Simulation summary

Within r²SCAN, P at an interstitial site in Pt4Sr2Si2As in I-4m2 is found to have a binding energy of a single interstitial P atom of 0.09 eV, a relaxation volume Ω_rel of an interstitial phosphorus atom of 25.6 Å³ and a change in total magnetic moment of the cell on adding one P atom of 0.00 Bohr magnetons.
P at an interstitial site in MoTaC in C2/m was studied in r²SCAN (remark: with the framework broken), where its binding energy of a single interstitial P atom equals -2.18 eV.
P at an interstitial site in CoCN2 in P63/mmc was studied in r²SCAN, where its binding energy of a single interstitial P atom equals -3.85 eV, its relaxation volume Ω_rel of an interstitial phosphorus atom equals 21.3 Å³ and its change in total magnetic moment of the cell on adding one P atom equals 1 Bohr magnetons.
Interstitial P in Hf3BN2 in Immm was studied in r²SCAN (remark: with one N atom pushed out of its site, with the framework broken), where its binding energy of a single interstitial P atom equals -3.23 eV.
Within r²SCAN, P at an interstitial site in delta-SrSiO3 is found to have a binding energy of a single interstitial P atom of -3.56 eV, a relaxation volume Ω_rel of an interstitial phosphorus atom of 21.6 Å³ and a change in total magnetic moment of the cell on adding one P atom of 1 Bohr magnetons.
Within r²SCAN, interstitial P in Hf3ZrN in Cm is found to have a binding energy of a single interstitial P atom of 1.72 eV, a relaxation volume Ω_rel of an interstitial phosphorus atom of 16.2 Å³ and a change in total magnetic moment of the cell on adding one P atom of 0.00 Bohr magnetons.
P at an interstitial site in Ga4Mg8Sr in I4/mmm was studied in r²SCAN (remark: with the framework broken), where its binding energy of a single interstitial P atom equals 0.40 eV.
P at an interstitial site in Ti2HfN4 in Cmcm was studied in r²SCAN, where its binding energy of a single interstitial P atom equals 1.03 eV, its relaxation volume Ω_rel of an interstitial phosphorus atom equals 12.3 Å³ and its change in total magnetic moment of the cell on adding one P atom equals 0.00 Bohr magnetons.
P at an interstitial site in NiBaGe in Pnma was studied in r²SCAN (remark: with the framework broken), where its binding energy of a single interstitial P atom equals 0.48 eV.
Within r²SCAN, P at an interstitial site in Nb4N5 in I4/m (remark: with one Nb atom pushed out of its site, with the framework broken) is found to have a binding energy of a single interstitial P atom of -3.69 eV.
Within r²SCAN, interstitial P in GaZr4N3 in P63/mmc is found to have a binding energy of a single interstitial P atom of 0.16 eV, a relaxation volume Ω_rel of an interstitial phosphorus atom of 4.1 Å³ and a change in total magnetic moment of the cell on adding one P atom of 0.00 Bohr magnetons.
Within r²SCAN, P at an interstitial site in Al5RhSc in P4/mmm (remark: with the framework broken) is found to have a binding energy of a single interstitial P atom of -0.99 eV.
Within r2SCAN+rVV10, P at an interstitial site in Sc3Sb2Te in Immm is found to have a binding energy of a single interstitial P atom of -1.78 eV, a relaxation volume Ω_rel of an interstitial phosphorus atom of 26.3 Å³ and a change in total magnetic moment of the cell on adding one P atom of 0.00 Bohr magnetons.
Within r²SCAN, P at an interstitial site in D03 W3Ta is found to have a binding energy of a single interstitial P atom of -4.15 eV, a relaxation volume Ω_rel of an interstitial phosphorus atom of 20.6 Å³ and a change in total magnetic moment of the cell on adding one P atom of 0.00 Bohr magnetons.
Interstitial P in Mg2ZnTe3 in Cc was studied in r2SCAN+rVV10, where its binding energy of a single interstitial P atom equals -2.37 eV, its relaxation volume Ω_rel of an interstitial phosphorus atom equals 20.8 Å³ and its change in total magnetic moment of the cell on adding one P atom equals 1 Bohr magnetons.
Within r²SCAN, interstitial P in BaNi12B6 in R-3m (remark: with one B atom pushed out of its site, with the framework broken) is found to have a binding energy of a single interstitial P atom of -0.11 eV.
Within r²SCAN, P at an interstitial site in AlCo28 in I-43m is found to have a binding energy of a single interstitial P atom of -1.31 eV, a relaxation volume Ω_rel of an interstitial phosphorus atom of 15.0 Å³ and a change in total magnetic moment of the cell on adding one P atom of -1.51 Bohr magnetons.
Within r2SCAN+rVV10, P at an interstitial site in Y3As2Te in P-3m1 is found to have a binding energy of a single interstitial P atom of -2.35 eV, a relaxation volume Ω_rel of an interstitial phosphorus atom of 30.4 Å³ and a change in total magnetic moment of the cell on adding one P atom of 0.00 Bohr magnetons.
P at an interstitial site in HfGe in Pnma was studied in r²SCAN, where its binding energy of a single interstitial P atom equals -2.86 eV, its relaxation volume Ω_rel of an interstitial phosphorus atom equals 23.0 Å³ and its change in total magnetic moment of the cell on adding one P atom equals 0.00 Bohr magnetons.
P at an interstitial site in HfSc4N5 in Immm was studied in r²SCAN (remark: with one N atom pushed out of its site), where its binding energy of a single interstitial P atom equals -6.47 eV and its relaxation volume Ω_rel of an interstitial phosphorus atom equals 23.2 Å³.
P at an interstitial site in NbGeSb in P4/nmm was studied in r²SCAN, where its binding energy of a single interstitial P atom equals -4.07 eV, its relaxation volume Ω_rel of an interstitial phosphorus atom equals 31.6 Å³ and its change in total magnetic moment of the cell on adding one P atom equals 0.00 Bohr magnetons.
Within r²SCAN, P at an interstitial site in γ-Ca2SiO4 in Pnma (remark: with the framework broken) is found to have a binding energy of a single interstitial P atom of -3.87 eV.
Within r²SCAN, interstitial P in Co7Ni3 in Amm2 (remark: with the framework broken) is found to have a binding energy of a single interstitial P atom of -1.70 eV.
P at an interstitial site in Pt3MoSi4 in Pnma was studied in r²SCAN (remark: with the framework broken), where its binding energy of a single interstitial P atom equals -3.92 eV.
Within r²SCAN, P at an interstitial site in In5NiEu in P4/mmm (remark: with the framework broken) is found to have a binding energy of a single interstitial P atom of -0.20 eV.
Within r²SCAN, P at an interstitial site in Zr10Si3Sb3 in P-62m is found to have a binding energy of a single interstitial P atom of 3.73 eV, a relaxation volume Ω_rel of an interstitial phosphorus atom of 8.6 Å³ and a change in total magnetic moment of the cell on adding one P atom of 0.00 Bohr magnetons.
Interstitial P in MgHg3Te4 in P-43m was studied in r2SCAN+rVV10, where its binding energy of a single interstitial P atom equals -2.19 eV, its relaxation volume Ω_rel of an interstitial phosphorus atom equals -7.5 Å³ and its change in total magnetic moment of the cell on adding one P atom equals 1 Bohr magnetons.
P at an interstitial site in Ru7Mo in P-6m2 was studied in r²SCAN, where its binding energy of a single interstitial P atom equals -2.33 eV, its relaxation volume Ω_rel of an interstitial phosphorus atom equals 17.8 Å³ and its change in total magnetic moment of the cell on adding one P atom equals 0.00 Bohr magnetons.
Interstitial P in Mo3Si4 in I4/mmm was studied in r²SCAN (remark: with the framework broken), where its binding energy of a single interstitial P atom equals -3.72 eV.
Within r²SCAN, interstitial P in Zr6As2O in C2/m is found to have a binding energy of a single interstitial P atom of 2.20 eV, a relaxation volume Ω_rel of an interstitial phosphorus atom of 17.7 Å³ and a change in total magnetic moment of the cell on adding one P atom of 0.00 Bohr magnetons.
P at an interstitial site in Co7Ge in Pmm2 was studied in r²SCAN, where its binding energy of a single interstitial P atom equals -1.58 eV, its relaxation volume Ω_rel of an interstitial phosphorus atom equals 16.3 Å³ and its change in total magnetic moment of the cell on adding one P atom equals -1.77 Bohr magnetons.
P at an interstitial site in V2NbC2 in R-3m was studied in r²SCAN, where its binding energy of a single interstitial P atom equals -0.73 eV, its relaxation volume Ω_rel of an interstitial phosphorus atom equals 12.5 Å³ and its change in total magnetic moment of the cell on adding one P atom equals 0.00 Bohr magnetons.